Calculated properties

According to B3LYP-D4/C-PCM, the second transition state in the aqueous cleavage of the Si-O bond of SiF3-OSO2OH (a cluster model of SiO2 in sulfuric acid) by water (helped by H3PO4) (3 further explicit waters, etchant at 1 mol/L, associative path; at this point: Si-O forms) has a silicon–oxygen separation along the bond to the leaving group of 1.706 Å, an unsigned wavenumber of the imaginary mode of 50 cm^-1, a length of the forming Si–O bond of 3.249 Å and an angle between the incoming and leaving groups at the reaction center of 83 °.
At the B3LYP-D4/C-PCM level, the third transition state in the aqueous cleavage of the Si-O bond of Si(OSiH3)2F-OSiH3 (a cluster model of SiO2) by two HF (3 further explicit waters, etchant at 1 mol/L, its parts already together, associative path; at this point: Si-O breaks) shows a silicon–oxygen separation along the bond to the leaving group of 2.181 Å and an unsigned wavenumber of the imaginary mode of 101 cm^-1.
At the B3LYP-D4/C-PCM level, the intermediate in the aqueous cleavage of the Si-O bond of Si(OH)3-OPO(OH)2 (a cluster model of phosphosilicate glass) by HF2⁻ (3 further explicit waters, etchant at 1 mol/L, associative path; at this point: adduct) shows a silicon–oxygen separation along the bond to the leaving group of 1.783 Å, a Si–F bond distance (new bond) of 1.733 Å and an angle subtended at the central atom by the added group and the leaving group of 178 °.
At the ωB97X-D3(BJ) level, the reactant complex for CH3C(O)OH + cyclo[OSiH2OSiH2] → CH3C(O)OSiH2OSiH2OH in the gas phase (singlet; second reactant: a molecular model of a siloxane ring of two Si; surface modeled: silica) shows a Si–O separation for the bond created by the reaction of 2.21 Å and a Si–O Mayer BO (bond made in the reaction) of 0.32.
At the B3LYP-D4/C-PCM level, the 1st TS of Si-O scission in SiO2 wet etching (etchant HF, water solvent, cluster model Si(OH)F2-OSiH3) (3 further explicit waters, etchant at 1 mol/L, associative path; at this point: Si-F forms and 2 H transfers) shows a silicon–oxygen separation along the bond to the leaving group of 1.609 Å, an unsigned wavenumber of the imaginary mode of 226 cm^-1, a length of the forming Si–F bond of 2.280 Å and an angle between the incoming and leaving groups at the reaction center of 82 °.
At the B3LYP-D4/C-PCM level, the third transition state in the aqueous cleavage of the Si-O bond of SiF3-OSiH3 (a cluster model of SiO2) by water (helped by HF) (3 further explicit waters, etchant at 1 mol/L, associative path; at this point: 2 H transfers) shows a silicon–oxygen separation along the bond to the leaving group of 1.816 Å and an unsigned wavenumber of the imaginary mode of 388 cm^-1.
According to B3LYP-D4/C-PCM, the first transition state of Si-O bond breaking in the wet etching of SiO2 by aqueous HF2⁻ (cluster model SiF3-OSi(OH)3) (3 further explicit waters, etchant at 1 mol/L, associative path; at this point: Si-F forms and H transfer) has a silicon–oxygen separation along the bond to the leaving group of 1.592 Å, an unsigned wavenumber of the imaginary mode of 143 cm^-1, a length of the forming Si–F bond of 2.298 Å and an angle between the incoming and leaving groups at the reaction center of 83 °.
At the B3LYP-D4/C-PCM level, the second transition state in the aqueous cleavage of the Si-O bond of Si(OSi(OH)3)F2-OSi(OH)3 (a cluster model of SiO2) by HF (3 further explicit waters, etchant at 1 mol/L, associative path; at this point: H transfer) shows a silicon–oxygen separation along the bond to the leaving group of 1.852 Å and an unsigned wavenumber of the imaginary mode of 388 cm^-1.
At the ωB97X-D3(BJ) level, the transition state for the gas-phase reaction of Si(CH3)3(OCH3) with Si(NH2)(OSiH3)3 to give Si(CH3)3(NHSi(OSiH3)3) and CH3OH (singlet path; second reactant: a molecular model of an amino group on oxide; surface modeled: silicon oxynitride) shows a length of the Si-O bond being cleaved of 2.31 Å, an order of the breaking silicon-oxygen bond from Mayer analysis of 0.29, a length of the H-N bond being cleaved of 1.02 Å, an order of the breaking hydrogen-nitrogen bond from Mayer analysis of 0.85, a length of the forming Si–N bond of 1.90 Å and a MBO of the forming Si–N bond of 0.77.
According to B3LYP-D4/C-PCM, the fourth transition state in the aqueous cleavage of the Si-O bond of SiF3-OSiH3 (a cluster model of SiO2) by HF with H3PO4 (3 further explicit waters, etchant at 1 mol/L, its parts already together, associative path; at this point: Si-O breaks and H transfer) has a silicon–oxygen separation along the bond to the leaving group of 2.744 Å and an unsigned wavenumber of the imaginary mode of 57 cm^-1.
At the ωB97X-D3(BJ) level, the gas-phase transition state leading from CH3CH2OH + Si(OCH3)(OSiH3)3 to CH3OH + Si(OSiH3)3(OCH2CH3) (singlet path; second reactant: a molecular model of a methoxy group; surface modeled: silica) shows a length of the forming Si–O bond of 1.79 Å and a MBO of the forming Si–O bond of 0.81.
According to B3LYP-D4/C-PCM, Si(CH3)3-OSi(OH)3(aq) (before any attack on the bond shown by the dash) has a silicon–oxygen separation along the bond to the leaving group of 1.676 Å.
At the B3LYP-D4/C-PCM level, the second transition state in the aqueous cleavage of the Si-O bond of Si(CH3)(OH)2-OSiH3 (a cluster model of a low-k organosilicate) by H2SO4 (3 further explicit waters, etchant at 1 mol/L, its parts already together, associative path; at this point: Si-O breaks and H transfer) shows a silicon–oxygen separation along the bond to the leaving group of 1.864 Å and an unsigned wavenumber of the imaginary mode of 523 cm^-1.
At the B3LYP-D4/C-PCM level, the first transition state in the aqueous cleavage of the Si-O bond of Si(OH)3-OB(OH)3⁻ (a cluster model of borosilicate glass) by water (3 further explicit waters, in pure water, associative path; at this point: Si-O forms and H transfer) shows a silicon–oxygen separation along the bond to the leaving group of 1.649 Å, an unsigned wavenumber of the imaginary mode of 656 cm^-1, a length of the forming Si–O bond of 1.882 Å and an angle between the incoming and leaving groups at the reaction center of 92 °.
According to B3LYP-D4/C-PCM, the second transition state in the aqueous cleavage of the Si-O bond of Si(OH)F2-OSiH3 (a cluster model of SiO2) by water (helped by acetic acid) (3 further explicit waters, etchant at 1 mol/L, associative path; at this point: 2 H transfers) has a silicon–oxygen separation along the bond to the leaving group of 1.671 Å and an unsigned wavenumber of the imaginary mode of 741 cm^-1.
According to B3LYP-D4/C-PCM, the second intermediate in the aqueous cleavage of the Si-O bond of SiF3-OSi(CH3)3 (a cluster model of a silylated oxide or low-k film) by HF (3 further explicit waters, etchant at 1 mol/L, associative path; at this point: adduct) has a silicon–oxygen separation along the bond to the leaving group of 1.871 Å.
At the B3LYP-D4/C-PCM level, the first transition state in the aqueous cleavage of the Si-O bond of Si(OH)2-O in the ring Si(OH)2O(SiH2O) (a cluster model of strained SiO2) by HF with H3O⁺ (3 further explicit waters, etchant at 1 mol/L, its parts already together, associative path; at this point: Si-F forms and 2 H transfers) shows a silicon–oxygen separation along the bond to the leaving group of 1.692 Å, an unsigned wavenumber of the imaginary mode of 120 cm^-1, a length of the forming Si–F bond of 2.378 Å and an angle between the incoming and leaving groups at the reaction center of 171 °.
According to B3LYP-D4/C-PCM, the second reaction intermediate (IM2) in the aqueous-phase Si–O scission of the SiO2 model cluster Si(OH)3-OSi(OH)3 by H2SO4 (3 further explicit waters, etchant at 1 mol/L, its parts already together, associative path; at this point: adduct) has a silicon–oxygen separation along the bond to the leaving group of 1.924 Å.
According to B3LYP-D4/C-PCM, the second intermediate in the aqueous cleavage of the Si-O bond of Si(CH3)(OH)2-OSiH3 (a cluster model of a low-k organosilicate) by H2F3⁻ (3 further explicit waters, etchant at 1 mol/L, associative path; at this point: adduct) has a silicon–oxygen separation along the bond to the leaving group of 1.674 Å, a Si–F bond distance (new bond) of 1.748 Å and an angle subtended at the central atom by the added group and the leaving group of 91 °.
At the B3LYP-D4/C-PCM level, the second intermediate in the aqueous cleavage of the Si-O bond of SiF2-O in the ring SiF2O(SiH2O)2 (a cluster model of strained SiO2) by water (3 further explicit waters, in pure water, associative path; at this point: adduct) shows a silicon–oxygen separation along the bond to the leaving group of 1.755 Å.
According to B3LYP-D4/C-PCM, the second transition state in the aqueous cleavage of the Si-O bond of Si(OSiH3)F2-OSiH3 (a cluster model of SiO2) by HF with H3PO4 (3 further explicit waters, etchant at 1 mol/L, its parts already together, associative path; at this point: H transfer) has a silicon–oxygen separation along the bond to the leaving group of 1.824 Å and an unsigned wavenumber of the imaginary mode of 385 cm^-1.
According to B3LYP-D4/C-PCM, the intermediate in the aqueous cleavage of the Si-O bond of Si(CH3)3-OH (a cluster model of a low-k organosilicate) by F⁻ (3 further explicit waters, etchant at 1 mol/L, associative path; at this point: adduct) has a silicon–oxygen separation along the bond to the leaving group of 1.868 Å, a Si–F bond distance (new bond) of 1.910 Å and an angle subtended at the central atom by the added group and the leaving group of 176 °.
According to B3LYP-D4/C-PCM, the second transition state in the aqueous cleavage of the Si-O bond of Si(OH)2F-OSiH3 (a cluster model of SiO2) by NH2OH (by its O) (3 further explicit waters, etchant at 1 mol/L, associative path; at this point: H transfer) has a silicon–oxygen separation along the bond to the leaving group of 1.821 Å and an unsigned wavenumber of the imaginary mode of 527 cm^-1.
According to B3LYP-D4/C-PCM, the first transition state in the aqueous cleavage of the Si-O bond of Si(OSiH3)2(CH3)-OSiH3 (a cluster model of a low-k organosilicate) by water (helped by F⁻) (3 further explicit waters, etchant at 1 mol/L, associative path; at this point: Si-O forms) has a silicon–oxygen separation along the bond to the leaving group of 1.657 Å, an unsigned wavenumber of the imaginary mode of 68 cm^-1, a length of the forming Si–O bond of 2.188 Å and an angle between the incoming and leaving groups at the reaction center of 83 °.